DFT (r2SCAN) predicts that CdLiPO$_{4}$ in Pna2$_{1}$ has a first-neighbor distance r(P–O) of 1.52 Å, a first-neighbor distance r(Li–O) of 2.08 Å and a first-neighbor distance r(Cd–O) of 2.22 Å.
DFT (r2SCAN) predicts that AlInPd$_{2}$Ba in P4/nmm has a width of the hyperbolic region of 0.00 eV and a mean interband ε″ (800–2500 nm) of 36.
DFT (r2SCAN) predicts that Ga$_{2}$RhSc$_{2}$ in P4/mbm has a R(450 nm) of 47 %, a R(550 nm) of 50 %, a R(633 nm) of 51 % and a R(650 nm) of 52 %.
DFT (r2SCAN) gives LuK$_{3}$Si$_{2}$O$_{7}$ in P6$_{3}$/mmc a r2SCAN gap without SOC of 4.19 eV.
DFT (r2SCAN) gives TaNbNi4Ir2 in Amm2 a principal EFG component V$_{zz}$ at the Ta site of -11.0 ×10²¹ V/m², an EFG asymmetry parameter η at the Ta site of 0.47, an absolute value of eQV_zz/h at the tantalum nucleus of 843 MHz, a max. NQR freq. (Ta) of 177 MHz, a principal EFG component V$_{zz}$ at the Nb site of -8.84 ×10²¹ V/m² and an EFG asymmetry parameter η at the Nb site of 0.81.
r²SCAN+rVV10 predicts that C$_{3}$H$_{10}$Mn$_{2}$N$_{2}$Se$_{2}$ in Cmc2$_{1}$ has a ΔE to next VB (same spin) of 0.00 eV.
r²SCAN+rVV10 predicts that AlTe in P6$_{3}$/mmc has a hole effective mass in the ab plane of 1.5 m0 and a hole effective mass along c of 0.17 m0.
DFT (r2SCAN) predicts that RhLa$_{2}$Si in Amm2 (remark: metallic, and in good metals electrons carry most of the heat) has a K/μ of 4.74, a longitudinal acoustic velocity of 3.52 km/s, a transverse elastic wave velocity v$_{t}$ of 1.43 km/s, a v$_{m}$ of 1.62 km/s, a θ$_{D}$ of 164 K and a minimal lattice thermal conductivity (k$_{min}$) of 0.41 W/m-K.
DFT (r2SCAN) gives Ga$_{3}$La$_{2}$ in Cmcm an imaginary dielectric function ε$_{2}$ (interband only) at 0.5 eV of 47, an imaginary dielectric function ε$_{2}$ (interband only) at 0.75 eV of 35, an imaginary dielectric function ε$_{2}$ (interband only) at 1 eV of 28, an imaginary dielectric function ε$_{2}$ (interband only) at 1.25 eV of 19, an imaginary dielectric function ε$_{2}$ (interband only) at 1.5 eV of 19 and an imaginary dielectric function ε$_{2}$ (interband only) at 2 eV of 19.
DFT (r2SCAN) predicts that FeGdNaH$_{6}$ in F$\bar{4}$3m has an E$_{VBM}$ − E$_{VBM}$(opposite spin) of 0.06 eV and an energy of the other spin channel's band edge above the conduction band minimum of 0.07 eV.
r²SCAN with spin–orbit coupling predicts that GaMnCl$_{5}$ in C2/c has a magnetocrystalline anisotropy constant of 0.013 MJ/m³ and a magnetic anisotropy energy (MAE) of 0.015 meV per magnetic atom.
hybrid DFT (HSE06) gives LiV2O4 in R-3m a computed band gap of 0.4 eV.